First-principles data

compound, method, γ_int [J m⁻²]
Tb contact to GaP(110), r2SCAN meta-GGA, -2.93
TiOs contact to Si(111), r2SCAN meta-GGA, 1.12
Mo2N on Si(111), r2SCAN meta-GGA, 0.83
Ho contact to BAs(001), r2SCAN meta-GGA, -1.71
YIn contact to InGaP2(001), r2SCAN meta-GGA, -0.86
ErAu2 on Si(110), r2SCAN meta-GGA, 0.84
Ta2B contact to O-terminated diamond(001), r2SCAN meta-GGA, -3.53
Ti2Cu3 contact to Ge(001), r2SCAN meta-GGA, -0.30